First-principles data

amorphous Al2O3 on amorphous InGa3Zn2O8, Ga atom (bonded to 4 O at 1.79 to 1.95 Å; 2.2 Å from the defect's centre; 0.4 Å into the amorphous InGa3Zn2O8 from the interface) at an O vacancy with added 2 H (charge +4; 1.1 Å into the amorphous Al2O3 from the interface) in a stack / HSE06 ΔSCF (remark: atoms' shifts narrowly missed their lab check; one small model of the interface; includes a wider rearrangement of the stack; atoms move off their sites; the passivant doesn't stay bonded at the defect) / ΔBE(Ga 2p) vs. the interior mean of defect-free amorphous InGa3Zn2O8: 1.13 eV
gaseous hexacarbonylchromium (Cr(CO)6), Cr atom (bonded to 6 C), isolated molecule / RPBE ΔSCF on r2SCAN+rVV10 geometries (remark: its calibration, in a metal, may not carry over; less sure for a transition metal in a compound) / chromium 2p3/2 ionisation energy referred to the vacuum level and calibrated against one measured line: 581.59 eV
Mo(110) surface step from MoO(acac)* to Mo(acac)* + O*, acac: acetylacetonate / RPBE//rev-vdW-DF2 (remark: the barrier may be far too high, as the path may not begin at the reactant's lowest pose) / transition-state energy relative to the adsorbed reactant: 0.98 eV
single adatom of Cu on Ta(110) with one quarter of its top-layer sites taken by Co / RPBE (remark: the same calculation in r2SCAN+rVV10 missed its lab check on metal adatoms; the slab's magnetism may be an artefact; the added element's arrangement is assumed) / adatom binding energy relative to the free atom (negative = bound): -3.145 eV
CoSi in P2_13, No. 198, Zn_{Co} / r2SCAN + defect scattering theory (remark: not checked against measurements; only the initial slope, as a whole at.% may add far less; may not be converged with the cell's size) / residual resistivity per atomic percent in the dilute limit: 751 μΩ cm per at.%
pristine monoclinic ZrO2(-111), N atom (in C6H18HfN3; bonded to 2 C and Hf) of the adsorbed product of the step Hf(NMe2)4 → Hf(NMe2)3* + NMe2*, coverage 0.75 per nm² / PBEsol ΔSCF on r2SCAN+rVV10 geometries (remark: its lab check passed, but had no case like this; the product may have lower forms) / E_B(N 1s) (adsorbate-free surface E_vac = 0, calibrated to one experimental line): 402.96 eV
an N dangling bond (backed by two Si) near the interface of Si3N4 on the polar faces of GaN, 5.5 Å into the amorphous Si3N4 from interface 1, the Ga face, (0001), of GaN against Si3N4, total charge 0, reaction: N• + H2 → N-H + H / r2SCAN+rVV10 (remark: one path at one site in one model; the released atom ends up bonded, not free; the start is hardly a minimum; not checked against measurements) / ΔE‡ (forward): 0.03 eV / reaction energy: -1.05 eV
amorphous In-Ga oxide (In:Ga = 1:1), O atom (bonded to 2 In and 1 Ga; 2.61 Å from the defect) at an O vacancy holding one H (charge -1; as H on metal; the missing O was bonded to 1 In and 2 Ga; nearest metals In at 1.5 Å, Ga at 1.7 Å, Ga at 2.7 Å, Ga at 3.5 Å and In at 3.7 Å) / DFT (r2SCAN) (remark: not checked against measurements; a learned potential made the glass; metals trap two of the electrons, and in HSE06 such forms are almost never as stable as charge +1; without the cell's charged background, about 0.2 eV higher per unit of positive charge; with the core hole its sign may differ) / initial-state O 1s core-level shift (CLS) from the mean O binding energy in the defect-free film: 0.32 eV / initial-state O 1s core-level binding energy shift relative to the same atom in the defect-free structure: 0.77 eV
diffusion of the interstitial H along the (211) twin boundary in θ-CuAl2 / RPBE (remark: not checked against measurements) / segregation energy referenced to the identical defect in bulk CuAl2 (negative values favor segregation): -0.05 eV
gaseous InH2(NHMe) / PBE0-D3(BJ) / dipole moment of the molecule, μ: 0.39 D / E_HOMO: -6.34 eV / theoretical HOMO/LUMO gap, ΔE_H-L: 5.19 eV / zero-point vibrational energy (ZPVE): 171.5 kJ mol⁻¹ / entropy at 298 K and standard pressure: 318 J/(mol K) / harmonic vibrational frequency of the most intense IR band: 1845 cm^-1
low-density a-InGaZnO4 model with ρ = 5.53 g·cm⁻³, Ga atom (bonded to 4 O; 3.51 Å from the defect) at an O vacancy holding one H (charge -1; as H on metal; the missing O was bonded to 4 In; nearest metals In at 1.9 Å, In at 2.0 Å, In at 2.5 Å, In at 2.7 Å and Ga at 3.6 Å) / LAK on r2SCAN geometries (remark: such values missed their lab check; a learned potential made the glass; metals trap two of the electrons, and in HSE06 such forms are almost never as stable as charge +1; includes a lasting rearrangement of the glass) / nuclear quadrupole coupling constant C_Q of ⁷¹Ga: -12.0 MHz
W(110) with 0.9 I/nm² on the terrace, etch step *WI2 + *I → WI3(g) (the W is an adatom, and takes I from the terrace), 1.13 nm² cell / r2SCAN+rVV10 (remark: other bonds change too; the open-shell product is less sure) / ZPE correction to the reaction energy toward the non-interacting products: -0.03 eV
bare Cu(111) surface, reaction Hf(MeCp)2Me(OMe) → Hf(MeCp)2(OMe)* + Me* (Hf(MeCp)2Me(OMe) = methoxo(methyl)bis(methylcyclopentadienyl)hafnium) at a full inhibitor layer of aniline (bound by aniline → C6H6N* + ½ H2; 5.4 per nm²), less one molecule per cell,, 1.48 nm² cell, gas at 10 Pa / transition-state theory on rev-vdW-DF2//r2SCAN+rVV10 (remark: not checked against measurements; a lower path may exist; a surface atom is drawn up, over an unknown barrier; from a constrained structure, not a true saddle; with estimated vibrations) / common logarithm of the forward reaction rate coefficient (per second, from the adsorbed state) at 250 °C: -11.2
reaction Ir(Cp)* + H* → Ir* + CpH* on Ir(111) / rev-vdW-DF2 (remark: this method puts whole depositions too far uphill) / Δ_rE for separately adsorbed species: 0.94 eV
SiC in P6_3mc, No. 186, 4H polytype, in shear on (10-10) along [0001], other stresses relaxed / DFT (r2SCAN) / lowest phonon frequency on a small supercell's q-grid at shear strain γ = 28% (zone-center acoustic modes omitted, negative for an unstable mode): 3.43 THz
pristine TiN(100), reaction RuCp2 → C10H9Ru* + H* (by C-H scission, on the surface's metal atoms; RuCp2 = bis(cyclopentadienyl)ruthenium) at a full inhibitor layer of 3-hexyne (bound by hexyne → C6H9* + ½ H2; 2.8 per nm²), 1.78 nm² cell, gas at 10 Pa / transition-state theory on rev-vdW-DF2//r2SCAN+rVV10 (remark: not checked against measurements; a higher saddle may lie on the way; an unconfirmed saddle; its electronic state is in doubt; with estimated vibrations) / Arrhenius parameter E_a for the rate constant from the adsorbed state at 250 °C: 2.83 eV / common logarithm of the forward reaction rate coefficient (per second, from the adsorbed state) at 250 °C: -14.5
TiSi in Pnma, Cu on Si's site / RPBE + defect scattering theory (remark: not checked against measurements; only the initial slope, as a whole at.% may add far less; may not be converged with the cell's size) / Δρ_0,avg/c in the dilute limit: 55.7 μΩ cm per at.%
O in place of N at the 180° domain wall on (10-10) in wurtzite AlN, the zigzag inversion boundary IDB*, charge +1, one defect per 93 Å² of wall, wall moving held flat / r2SCAN+rVV10 (remark: not checked against measurements) / domain-wall motion barrier without the defect, for the same wall area: 3.109 eV
Cl on O's site in amorphous In-Ga-Zn oxide (In:Ga:Zn = 4:2:3), mean over sites / HSE06 (relaxed in HSE06) (remark: a learned potential made the glass; not checked against measurements; some of its traps are shallow in r2SCAN, and may ionise in a larger cell) / (+1/−1) level's depth below the conduction band minimum: -0.90 eV
bare Ru(0001), reaction AlCl3 → AlCl2* + Cl*, 1.01 nm² cell / RPBE//r2SCAN+rVV10 (remark: not checked against measurements) / reaction energy to the adsorbed products, relative to the separated reactants: -1.25 eV
isolated Nb⁰–Ta⁰ atom pair, lowest electronic state found, relative to the separate atoms / scalar-relativistic PBE0 (remark: not checked against measurements) / two-body interaction energy at 0.8 Å separation: 594.7 eV / two-body interaction energy at 0.9 Å separation: 353.5 eV / two-body interaction energy at 1 Å separation: 211.2 eV
w-AlN, Os_{Al}, charge +1 / DFT (r2SCAN) / Bader partial charge q on one aluminum atom lying 4.7 Å from the defect center: 2.40 e
layer of SiO2 on top of Si3N4, O atom (bonded to 2 Si at 1.61 Å with an angle of 143°; 5.2 Å into the amorphous SiO2 from the interface) in a stack / PBEsol ΔSCF on HSE06 geometries (remark: atoms' shifts narrowly missed their lab check; one small model of the interface) / O 1s CLS vs. mean BE inside a-SiO2: -0.09 eV / initial-state shift ΔE_B of the O 1s level relative to its mean in the interior of the amorphous SiO2: -0.12 eV / core-hole screening contribution to the O 1s shift with respect to the average line in the interior of the amorphous SiO2: 0.03 eV
cubic diamond (C), Ti_{C}, charge -1, spin 1/2, about D2d symmetry, nucleus: C with 4 C at 1.52 to 1.54 Å, 5.06 Å from the atom with the most spin, mean of 8 alike / PBEsol on HSE06 geometries / A_iso(¹³C): 4.57 MHz / ¹³C anisotropic hyperfine parameter b (A∥ = a + 2b): 0.05 MHz / spin density integrated over the atom's Voronoi cell: 0.001 electrons
the gas-phase dissociative ionization e⁻ + SiH3(CH2SiMe3) → SiH2(CH2SiMe3) + H⁺ + 2 e⁻ / ωB97M-V//ωB97X-D3(BJ) (remark: not checked against measurements) / minimum energy thermochemically required for the reaction at 0 K: 17.38 eV
parallel-plate capacitor of wurtzite-type Al0.67Sc0.33N(0001) with both Mo(110) plates grounded, 8 cation planes thick, ordered alloy with zigzag chains of the rarer cation, bcc Mo strained to fit the film, abrupt single-domain model, with 1 N added for each outermost cation at its top interface, polarized away from the top interface / LDA on r2SCAN+rVV10 geometries (remark: not checked against measurements; an electrode reconstructed) / top-contact Schottky barrier for electrons minus that of the stoichiometric contact: 0.97 eV
amorphous phase of In-Ga-Zn-O with 3:1:2 cation stoichiometry, O atom (of a hydroxyl; neighbours Zn at 2.08 Å (which has 5 O), In at 2.27 Å (6 O), In at 2.31 Å (4 O); H at 0.976 Å; 0.98 Å from the defect) at interstitial H (charge -1; as a hydroxyl; nearest metals Zn at 2.3 Å, In at 2.4 Å, In at 2.7 Å, In at 2.8 Å and In at 3.0 Å) / DFT (r2SCAN) (remark: such values missed their lab check; a learned potential made the glass; metals trap two of the electrons, and in HSE06 such forms are almost never as stable as charge +1; includes a lasting rearrangement of the glass) / ¹⁷O QCC (C_Q): -5.91 MHz / EFG tensor asymmetry: 0.27
substitutional hydrogen on an oxygen site, H_O, in amorphous indium gallium zinc oxide (In:Ga:Zn = 1:3:2) / HSE06 (relaxed in HSE06) (remark: a learned potential made the glass; not checked against measurements) / inter-site standard deviation of the lowest single-step barrier, metal-bound H to hydroxyl, charge +1: 0.21 eV / standard deviation among sites of the lowest barrier to a single H jump between cations, q = +1: 0.81 eV
surface-hydroxylated m-HfO2(-111) (2.3 OH_t and 2.3 OH_br per nm²), Al atom (bonded to 2 C and Cl, and to O of the surface) of intact adsorbed AlMe2Cl, coverage 0.76 per nm² / r2SCAN+rVV10 / Al-C bond length (min): 1.95 Å / distance from Al to its farthest bonded C neighbor: 1.98 Å / bond length d(Al-Cl): 2.27 Å / distance from adsorbate Al to the bonded surface O atom: 1.82 Å / height above the topmost non-hydrogen atom of the adsorbate-free surface: 1.3 Å
Rh(acetylacetonato)3 on (111)-oriented Rh with predeposited B at an areal density of 23.5 atoms/nm², 1.57 nm² cell, acac: acetylacetonate / rev-vdW-DF2 (remark: the surface itself rearranges; the layer has a lower arrangement that the search missed; the search may have missed a lower arrangement of the layer) / minimum bond length from adsorbed-species carbon to surface boron: 1.70 Å / maximum C–C bond distance in the adsorbate: 1.51 Å / r_max(Rh–O), adsorbate-internal bonds: 2.02 Å / r_max(C–O), adsorbate-internal bonds: 1.29 Å
polar dissociation of an isolated CH2I2 molecule to CHI2⁺ and H⁻ by electron impact / PBE0-D3(BJ)//ωB97X-D3(BJ) (remark: not checked against measurements) / minimum energy thermochemically required for the reaction at 0 K: 11.16 eV
β-Si3N4(0001) terminated with 6.0 NH2 and 6.0 NH groups per nm², reaction N-H* + Si2Cl6 → N-SiCl3* + SiHCl3 (first ligand exchange; SiCl3 = trichlorosilyl), 1.50 nm² cell / r2SCAN+rVV10 (remark: other bonds change too) / zero-point vibrational contribution to the activation energy out of the adsorbed precursor state: -0.17 eV / zero-point vibrational energy (ZPVE) correction to the adsorption energy of the reactant before it reacts: 0.05 eV